Simulation summary

The reaction Ga(CH3)3(g) → Ga(CH3)2* + CH3* (dissociative adsorption) at two top atoms that surface each other across a trough (bare Si and bare Si) on otherwise H-terminated Si(110) (1.25 nm² surface cell) was studied in r2SCAN+rVV10, where its ΔE_ZPE of adsorption, prior to reaction equals 0.00 eV and its ΔZPE of reaction (separated reactants → product) equals 0.05 eV.
Within r2SCAN+rVV10, the reaction SiH2Cl2(g) → SiH2Cl* + Cl* (dissociative adsorption) at two neighbouring top atoms (bare C and bare C) on 4H-SiC(000-1), otherwise H-terminated (0.98 nm² surface cell) is found to have a ΔE_ZPE of adsorption, prior to reaction of 0.01 eV and a ΔZPE of reaction (separated reactants → product) of 0.06 eV.
Within r2SCAN+rVV10, the reaction O-SiH2(NHtBu)* + H2O → O-SiH2(OH)* + tBuNH2 (co-reactant's ligand exchange; following O-H* + SiH2(NHtBu)2 → O-SiH2(NHtBu)* + tBuNH2; the grafted Si is bonded to one O of the surface) on α-cristobalite SiO2(101) with single silanols (one OH per surface Si) at 4.9 per nm² (1.63 nm² surface cell) is found to have a ΔE_ZPE of adsorption, prior to reaction of 0.10 eV and a zero-point vibrational energy (ZPVE) correction to the reaction energy between separated reactants and separated products of 0.12 eV.